Calculated properties

ST12 Ge(100), 5.9 Å film, hydrogen-capped by DFT (PBEsol) => surface energy γ relative to the bulk crystal and gas-phase H₂ 0.451 J m⁻²
SnGe(001) (space group Pmma), 6.2 Å film, hydrogen-capped by DFT-LDA => surface energy γ relative to the bulk crystal and gas-phase H₂ 0.511 J m⁻²
α-Sn(311) (space group Fd3̄m), 9.9 Å film, hydrogen-capped by DFT (r2SCAN) => surface energy γ relative to the bulk crystal and gas-phase H₂ 0.600 J m⁻²
SnGe₃(100) (space group C2), 16.7 Å film, hydrogen-capped by BEEF-vdW (remark: doubtful: it includes the strain energy of another functional's geometry) => surface energy γ relative to the bulk crystal and gas-phase H₂ 0.484 J m⁻²
Ge₅Si(101̄0) (space group P6̄2m), 11.9 Å film, hydrogen-capped by SCAN (remark: doubtful: it includes the strain energy of another functional's geometry) => surface energy γ relative to the bulk crystal and gas-phase H₂ 0.384 J m⁻²
SiSn(001) (space group I2₁3), 3.6 Å film, hydrogen-capped by r2SCAN+SOC (remark: doubtful: it includes the strain energy of another functional's geometry) => surface energy γ relative to the bulk crystal and gas-phase H₂ 0.057 J m⁻²
2H-Si(101̄1), 4.4 Å film, hydrogen-capped by DFT-LDA (remark: doubtful: it includes the strain energy of another functional's geometry) => surface energy γ relative to the bulk crystal and gas-phase H₂ 0.204 J m⁻²
SnGe2 (space group I-4m2), (100) surface, 8.4 Å film, hydrogen-capped by hybrid DFT (HSE06) (remark: doubtful: it includes the strain energy of another functional's geometry) => surface energy γ relative to the bulk crystal and gas-phase H₂ 0.335 J m⁻²
SnGe₅(010) (space group P2₁/m), 4.1 Å film, hydrogen-capped by hybrid DFT (HSE06) (remark: doubtful: it includes the strain energy of another functional's geometry) => surface energy γ relative to the bulk crystal and gas-phase H₂ 0.282 J m⁻²
Ge₂Si₃(100) (space group C2/c), 8.7 Å film, hydrogen-capped by DFT-LDA (remark: doubtful: it includes the strain energy of another functional's geometry) => surface energy γ relative to the bulk crystal and gas-phase H₂ 0.127 J m⁻²
SnGe₄Si(100) (space group I4̄m2), 6.1 Å film, hydrogen-capped by DFT (r2SCAN) => surface energy γ relative to the bulk crystal and gas-phase H₂ 0.305 J m⁻²
Ge₂Si(100) (space group Cmc2₁), 11.8 Å film, hydrogen-capped by DFT (r2SCAN) => surface energy γ relative to the bulk crystal and gas-phase H₂ 0.253 J m⁻²